We ran r2SCAN+rVV10 on H2MnS2 [C2/m] and found that its mean combined spin moment of each Mn atom and the polarization it induces is 3 μ_B.
When CrMoSe4 [P-6m2] is calculated with r2SCAN+rVV10, the largest on-site spin moment (sphere-integrated) is 2.18 μ_B.